Calculated properties

[r2SCAN meta-GGA] a-Ti-Nb-Ge-O (cation ratio Ti:Nb:Ge = 74:21:5) (remark: a learned potential made the glass): static k value = 25.263